Calculated properties

| crystal | space group | system | functional | formation enthalpy [eV] |
|---|---|---|---|---|
| In4GaP5 | Cm, #8 | neutral In vacancy (V_In) (site 4 of 4), 30-atom cell, from the pure elements | MACE-MPA-0 (machine-learned potential) | 2.93 |
| MgHgS2 | R3m, #160 | neutral S vacancy (V_S) (next to 1 Hg and 3 Mg), 28-atom cell, from the pure elements | DFT-PBEsol | 2.48 |
| GaAl4P4As | Cm, #8 | neutral Al vacancy (V_Al) (site 4 of 4), 30-atom cell, from the pure elements | DFT-PBE | 4.77 |
| half-Heusler TiPtSn | F-43m | neutral Pt-on-Sn antisite, 24-atom cell, from the pure elements | DFT (r2SCAN) | 2.44 |